DFT results

At the harmonic transition-state theory on r2SCAN+rVV10//rev-vdW-DF2 level, decomposition of adsorbed Ti(NH$_{3}$)Cl$_{2}$ to adsorbed TiCl$_{2}$ and adsorbed NH$_{3}$ on N/Ti-terminated TiN(100) (remark: the same calculation in rev-vdW-DF2 missed its lab check on barriers) shows a log10 of the forward rate constant in s⁻¹ (200 °C) of 10.1, a log10 of the forward rate constant in s⁻¹ (300 °C) of 10.5, a log10 of the forward rate constant in s⁻¹ (400 °C) of 10.8 and a log10 of the backward rate constant in s⁻¹ (300 °C, per site at unit coverages) of 10.7.

According to r²SCAN, an O atom (bonded to 2 In; 3.77 Å from the defect) at an O vacancy holding one H (charge -1; as H on metal; the missing O was bonded to 3 In; nearest metals In at 1.6 Å, In at 2.1 Å, Ga at 3.1 Å, In at 3.5 Å and In at 3.6 Å) in indium gallium oxide (amorphous, 1 In per 1 Ga) (remark: such values missed their lab check; a learned potential made the glass; it may ionize in a larger cell; metals trap two of the electrons, and in HSE06 such forms are almost never as stable as charge +1) has a quadrupole coupling C_Q of ¹⁷O of 5.59 MHz and a field-gradient asymmetry η of 0.77.

According to HSE06 on r2SCAN geometries, a Ga atom (neighbours O at 1.83, 1.93 and 1.94 Å; nearest metal Ga at 2.95 Å; 1.74 Å from the defect) with the most spin in its sphere at an O vacancy (charge +1; the missing O was bonded to 3 Ga; nearest metals Ga at 1.7 Å, Ga at 1.9 Å, Ga at 2.6 Å, Ga at 3.4 Å and Zn at 3.4 Å) in a-InGaZnO (In:Ga:Zn = 1:2:1) (remark: not checked against measurements; a learned potential made the glass; this method's Ga and In couplings were 30 to 70% too small in two measured radicals; the isotropic part lacks core polarization; this form is never the stable one in HSE06) has an isotropic ⁶⁹Ga hyperfine coupling of 1199 MHz, a principal ⁶⁹Ga hyperfine value (smallest in size) of 1142 MHz, a principal ⁶⁹Ga hyperfine value (middle in size) of 1145 MHz and a principal ⁶⁹Ga hyperfine value (largest in size) of 1309 MHz.

According to RPBE ΔSCF on r2SCAN+rVV10 geometries, a Cl atom (bonded to 3 Ru of the surface; one of 2 alike) of the adsorbed product of the step TiCl3* → TiCl2* + Cl* (earlier: TiCl4 dissociates at its bond to Cl) on bare Ru(0001) (coverage 0.99 per nm²) (remark: not checked against measurements; the product may have lower forms) has a core-level Cl 2p3/2 binding-energy shift (relative to Cl bonded to Ti in gaseous TiCl4, after adding the adsorbate-free surface's work function) of -2.12 eV.

According to r²SCAN, interstitial Rh in 4H-SiC (P63mc) (net spin 1 μB at charge 0 and 0 μB at charge -1) (remark: this method missed its lab check) has a transition level above valence band (0/-1) of 1.34 eV and a transition level below conduction band (0/-1) of 1.26 eV.

According to HSE06, Al on W's site in WO3 (P21/c) (remark: this charge state isn't settled) has a distance from the Al atom to its nearest neighbour, O (charge +3) of 1.73 Å, a displacement of the Al atom from the lattice site (charge +3) of 0.80 Å, a distance from the Al atom to its nearest neighbour, O (charge +2) of 1.72 Å, a displacement of the Al atom from the lattice site (charge +2) of 0.81 Å, a distance from the Al atom to its nearest neighbour, O (charge +1) of 1.75 Å and a displacement of the Al atom from the lattice site (charge +1) of 0.68 Å.

According to DD-r2SCAN, Si-site Rh (Rh$_{\mathrm{Si}}$) in β-silicon nitride (net spin 0 μB at charge +1 and 1 μB at charge 0) (remark: such values missed their lab check) has a relaxation energy (charge +1, from the geometry of charge 0) of 0.71 eV, a Huang Rhys factor (charge +1, from the geometry of charge 0) of 13, an effective phonon energy (charge +1, along the +1/0 configuration coordinate) of 42 meV, a relaxation energy (charge 0, from the geometry of charge +1) of 0.76 eV, a Huang Rhys factor (charge 0, from the geometry of charge +1) of 14 and an effective phonon energy (charge 0, along the +1/0 configuration coordinate) of 45 meV.

At the DD-r2SCAN level, a Si interstitial (Si$_{\mathrm{i}}$) in silicon-I (in its lowest form at each charge) shows a relaxation volume (charge 0) of 12.4 Å³, a slope of the formation energy with tensile biaxial strain in the (001) plane (charge 0, minimum over orientations) of -126 meV/%, a slope of the formation energy with tensile biaxial strain in the (001) plane (charge 0, maximum over orientations) of -83 meV/%, a slope of the formation energy with tensile strain under uniaxial stress along [110] (charge 0, minimum over orientations) of -122 meV/% and a slope of the formation energy with tensile strain under uniaxial stress along [110] (charge 0, maximum over orientations) of 4 meV/%.

According to HSE06, Sb on Si's site in GeSi3 (P-4m2) (an ordered alloy, on the 2g site with 2 Si + 2 Ge neighbours at a mean 2.38 Å) has a distance from the Sb atom to its nearest neighbour, Si (charge +1) of 2.56 Å and a displacement of the Sb atom from the lattice site (charge +1) of 0.01 Å.

At the r2SCAN+rVV10 level, zinc and tantalum co-doped zinc blende GaN, 16.7 at.% Zn and 8.33 at.% Ta on the cation sublattice (stress-free, one quasi-random Ga36Zn8Ta4N48 cell) shows a mean Bader charge of Ga of 1.65 e, a mean Bader charge of Ta of 2.48 e, a mean Bader charge of Zn of 1.10 e and a mean Bader charge of N of -1.63 e.

According to r2SCAN-D4//ωB97X-D3(BJ), the gas-phase dissociative electron attachment e⁻ + dmap → (CH3)2NCH2CHO + CH3⁻ (parent molecule: 1-dimethylamino-2-propoxyl radical) (remark: not checked against measurements) has a thermochemical threshold energy at 0 K of 0.76 eV.

At the rev-vdW-DF2 on r2SCAN+rVV10 geometries level, one H2 molecule in Si$_{44}$O$_{66}$ model of amorphous SiOₓ with x = 1.5 (at one cell's lowest site, centred 2.94 Å from the nearest atom of the undisturbed glass, closest contact H to O 2.70 Å) (remark: not checked against measurements; the glass is a bond-switching model) shows a solution energy (from the free gas, negative if bound) of -0.14 eV.